First-principles data

With r2SCAN meta-GGA, we obtain for an O atom (bonded to 1 In, 1 Ga and 1 Zn; 2.67 Å from the defect) at an O vacancy (charge 0; the missing O was bonded to 1 In and 2 Ga; nearest metals Ga at 1.5 Å, In at 1.9 Å, Ga at 2.7 Å, Zn at 3.2 Å and Zn at 3.3 Å) in low-density a-InGaZnO4 (ρ = 4.75 g/cm³) (remark: such values missed their lab check; a learned potential made the glass) a C_Q(¹⁷O) of 3.64 MHz and an EFG asymmetry parameter η of 0.80.